## beryllium-doped tetragonal HfO2 (space group P42/nmc) with Be on 3.12% of its cation sites and compensating vacancies on 1.56% of its O sites, epitaxially strained to the (111) plane of the polar phase at -2% biaxial strain, in its own lowest-energy orientation, single Hf31BeO63 SQS
r²SCAN+rVV10 results
remark: the tetragonal cell is distorted, and is tetragonal only on average
mean Bader charge on Be atoms: 1.77 e
mean Bader charge on Hf atoms: 2.73 e
mean Bader charge on O atoms: -1.37 e